First-principles data

| compound | space group | system | theory | remark | result |
|---|---|---|---|---|---|
| transition state of the gas-phase ligand exchange Nb((CH3)3CN)(N(CH3)2)3 + SiH2Cl2 → Nb((CH3)3CN)(N(CH3)2)2Cl + SiH2ClN(CH3)2 | - | reaction path with 2S+1 = 1 | ωB97X-D3(BJ) | - | magnitude of the imaginary frequency 112 cm-1; total Hirshfeld charge on the first reactant's atoms 0.02 e |
| Si₀.₅Ge₀.₅(100) with Si–OH and Ge–H on every dimer, alternating between the two sides of the row | - | etch step (*Ge)(*GeH)(*Si)Si(OH) + HF(g) + H2O(g) → (*Ge)(*GeH)SiF(OH) + *SiH + H2O(g) (HF breaking the Si-Si back bond, with H2O as the proton's relay), Si site with initial bond lengths Si–O 1.66 Å, Si–Si 2.36 Å, Si–Ge 2.40 and 2.47 Å, cleavage of the 2.36 Å bond, 1.22 nm² surface cell | r²SCAN+rVV10 | this method missed its lab check on barriers; one random arrangement of the alloy; other bonds change too | activation barrier (from the adsorbed state) 1.54 eV; transition-state energy (relative to the separated reactants) 0.20 eV; reverse barrier (from the adsorbed products) 1.76 eV |
| an O vacancy with added 2 H near the interface of amorphous Al2O3 on amorphous InGaZn4O7 | - | 1.0 Å into the amorphous InGaZn4O7 from interface 1 | HISS | one site in one model; shallow levels aren't counted; the passivant doesn't stay bonded at the defect | stable charge with the Fermi level at the VBM of amorphous InGaZn4O7 4 e; stable charge with the Fermi level at the CBM of amorphous InGaZn4O7 2 e |
| amorphous InGaZnO_x (In/Ga/Zn molar ratio 1/2/1) | - | Zn atom (bonded to 4 O; 3.62 Å from the defect) at an O vacancy (charge +2; the missing O was bonded to 3 Ga; nearest metals Ga at 2.5 Å, Ga at 2.6 Å, Ga at 2.8 Å, Zn at 3.5 Å and Ga at 3.6 Å) | DFT-r2SCAN | such values missed their lab check; a learned potential made the glass; includes a lasting rearrangement of the glass | quadrupole coupling C_Q of ⁶⁷Zn 10.7 MHz; field-gradient asymmetry η 0.77 |
| OSG network (SiCOH) of composition Si₂₇C₁₈O₄₅H₅₄ with 1.5 silicon atoms per CH3 group | - | reaction Si-CH3 + H2S → Si-SH + CH4 of one molecule with one Si-CH3 bond, representative scissile bond of 1.85 Å, attacked Si center bearing 3 O and 1 C, departing C bearing 3 H and 1 Si, angled 108°, 112° and 113° from that bond | rev-vdW-DF2 on r²SCAN+rVV10 geometries | barely checked against measurements; the glass is a bond-switching model; probably about 0.2 eV too low, to judge by coupled cluster on molecules | transition-state energy (relative to the free gas and the empty glass) 2.31 eV; activation barrier (from the molecule's lowest state beside the bond) 2.56 eV |
| Pt₂Al₃ | No. 164 | V_PtV_Al | RPBE + transition-state theory with r²SCAN vibrations | the same calculation in r2SCAN missed its lab check on diffusion in compounds; a lower path may exist; an unusually large prefactor, for which the harmonic approximation is untested | log10 of the defect's own diffusion coefficient in cm²/s at 300 °C (along c) -18.4 |
| amorphous Al₂O₃ with 7.2×10¹⁴ OH/cm² | - | reaction O-H* + MoO2Cl2 → O-MoO2Cl* + HCl at a full inhibitor layer of 2,2,6,6-tetramethyl-3,5-heptanedione (enol) (bound by Hthd + OH* → C11H19O2* + H2O; 1.8 per nm²), less one molecule per cell,, lateral cell area: 1.11 nm² | r²SCAN+rVV10 | one patch of a glass that a learned potential made; the slab has a lower form | reacting H-Cl distance at the transition state 1.56 Å; reacting Mo-O distance at the transition state 1.90 Å; reacting O-H distance at the transition state 1.20 Å; reacting Mo-Cl distance at the transition state 3.10 Å |
| Cu | No. 225 | randomly distributed P_Cu substitutional defects, defect-to-lattice-site ratio 12.0:100 | r²SCAN on PBEsol geometries | - | density of states at the Fermi level 0.28 states/(eV atom) |
| RuAl | No. 221 | unsupported 0.78-nm-thick nanosheet with (111) faces, made, 9 atomic layers, Al-terminated on both sides, ordered Cl adlayer of 6.5 atoms/nm² on the top surface | PBEsol on rescaled r²SCAN geometries | not checked against measurements | adsorption energy per Cl atom (against ½ Cl2, negative if bound, without zero-point energy) -2.52 eV |
| TiO₂:Ge (rutile, 1 Ge_Ti in 8 f.u.) | - | (110) film at +2% biaxial strain, space group Cm, the ideal rutile cell's axes a ≤ b | DFT (LDA) | the same calculation in PBEsol on the r2SCAN+rVV10 structure missed its lab check; for one orientation of the dopants | optical permittivity along a 6.79; optical permittivity along b 6.79; optical permittivity along c 8.10 |
| decomposition of surface-bound SiHF₃ to surface-bound SiF₃ and hydrogen adatom on Rh(111) | - | - | harmonic transition-state theory on optB88-vdW//rev-vdW-DF2 | the same calculation in rev-vdW-DF2 missed its lab check on barriers; it probably has a faster way to split; no saddle was found on the path | log10 of the forward rate constant in s⁻¹ (200 °C) 12.6; log10 of the forward rate constant in s⁻¹ (300 °C) 12.7; log10 of the forward rate constant in s⁻¹ (400 °C) 12.9; log10 of the backward rate constant in s⁻¹ (300 °C, per site at unit coverages) 2.5; log10 of the reaction probability per collision from the gas (300 °C) -0.3 |
| zinc-blende InP | F-43m | O on P's site, charge 0, spin 1/2, about Td symmetry, nucleus: In with 4 P at 2.56 to 2.58 Å, 6.38 Å from the atom with the most spin, mean of 12 alike | r²SCAN on HSE06 geometries | - | net spin on the atom (in its Voronoi cell) 0.008 electrons |